DFT results

Calculations on an O atom (bonded to 1 In, 1 Ga and 1 Zn; 3.07 Å from the defect) at an O vacancy holding one H (charge +1; as H on metal; the missing O was bonded to 2 In and 1 Zn; nearest metals In at 2.0 Å, In at 2.2 Å, Zn at 2.6 Å, Ga at 3.4 Å and Ga at 3.6 Å) in amorphous InGaZnO4 with DFT (r2SCAN) (remark: not checked against measurements; a learned potential made the glass; includes a lasting rearrangement of the glass; without the cell's charged background, about 0.2 eV higher per unit of positive charge; with the core hole its sign may differ) yield an initial-state O 1s core-level binding energy shift relative to the O average in the defect-free film of -0.24 eV and an initial-state O 1s core-level binding energy shift relative to the same atom in the defect-free structure of 0.25 eV.